Compound, Space group, Case, Method, Result, experimental value
Pt5InSi, P4/mmm, -, r2SCAN, net magnetic moment μ 0.00 Bohr magnetons per atom, -
YNi2Al3, Cmcm, -, r2SCAN, calculated density 4.99 g/cm³; atomization energy per atom 4.67 eV atom⁻¹; electronic DOS g(EF) 0.424 per eV per atom, -
La2Ni9Al (021) surface, Cmmm, -, r2SCAN, surface formation energy 1.78 J/m², -
γ-B, -, -, HSE06, "theoretical smallest direct band-gap energy Eg,dir 2.39 eV", band gap = 2.1 eV (γ (orthorhombic))
YFe6Ga6, Immm, -, r2SCAN, formation energy -0.28 eV atom⁻¹, -
AlB2-type ThSi2 (10-10) surface, -, -, r2SCAN, work function 4.39 eV, -
rock-salt NbC, Fm-3m, dilute S solute, r2SCAN, solution energy of S on the C site 0.68 eV; solution energy of S on the C site at saturation 2.06 eV; relaxation volume of S on the C site 10.2 Å^3, -
MnFeSi2, P21, -, r2SCAN, shear modulus 118 GPa; Young's modulus (Y) 294 GPa, -
HgInPSe, R3m, -, HSE06, HSE06 hole complexity factor 1.0; minimum effective mass of holes over all directions at the HSE06 level 0.31 mₑ; mh* in the heaviest direction (HSE06) 1.11 mₑ; HSE06 minimum direct VB1–VB2 splitting near the VBM 0.11 eV; assured HSE06 complexity factor for holes 1.0; assured hole density-of-states effective mass (HSE06) 0.40 mₑ, -
Al2Si2O7, C2/c, -, r2SCAN+rVV10, electron density-of-states effective mass 0.44 mₑ; valence-band DOS effective mass 5.85 mₑ; smallest splitting between the lowest and next conduction bands near the conduction band minimum 2.11 eV; electron effective mass in the lightest direction 0.44 mₑ; effective electron mass mn* in the direction of largest mass 0.45 mₑ; magnitude of the exchange splitting of the conduction band edge 0.00 eV, -
VS4I, P-1, -, r2SCAN, bulk modulus B 12 GPa, -
ScZr3Sb2, I4mm, -, r2SCAN, elongation of the Wulff polyhedron 1; flatness of the equilibrium crystal shape 1.157; area-weighted mean surface energy from the Wulff construction 1.27 J/m²; formation energy of a 5 nm nanoparticle -0.555 eV atom⁻¹; degree of sphericity of the equilibrium crystal habit 0.92, -